{"formula": "am-Al2O3 with a surface OH concentration of 7.2 per nm²", "case": "intact adsorbed CoCp(CO)2, surface coverage 0.90 nm⁻²", "xc": "r2SCAN on r2SCAN+rVV10 geometries", "remark": "one small patch, and a learned potential made the glass; the surface is metastable, as it has a lower form", "change in the vacuum energy level from the adsorbate-free to the adsorbate-covered surface [eV]": -0.58}
{"formula": "α-cristobalite SiO2(101) slab with single (Q3) silanols at a coverage of 4.9 nm⁻²", "case": "adsorbed product of the step O-H* + SiH2I2 → O-SiH2I* + HI, surface coverage 0.61 nm⁻²", "xc": "r2SCAN on r2SCAN+rVV10 geometries", "remark": "the product may have lower forms", "change in the vacuum energy level from the adsorbate-free to the adsorbate-covered surface [eV]": -0.15}